DFT results

crystal	system	functional	remark	energy of the transition state relative to the neutral site alone and H2 in the gas [eV]
oxygen vacancy near the a-SiO2/a-InGaZnO4 interface (model 2)	6.4 Å into the amorphous InGaZnO4 from interface 2, total charge 0, reaction: the O vacancy + H2 → 2 H on its cations	RPBE	one path at one site in one model; HSE06 and r2SCAN have different tops; not checked against measurements	2.20
intact Al–O bond close to the Al2O3/InAs(001) interface with In termination	2.4 Å into the amorphous Al2O3 from interface 1, the upper cation-terminated (001) face of InAs against Al2O3, total charge 0, reaction: among the atoms of Al-O + H2, a step that breaks O-Al, O-Al, Al-O, Al-O, Al-O, Al-O and H-H and forms In-H, Al-O, Al-O, O-Al and O-H	HISS	one path at one site in one model; a more direct path may be much lower; an end point may not be fully relaxed; HSE06 and r2SCAN have different tops; not checked against measurements	1.11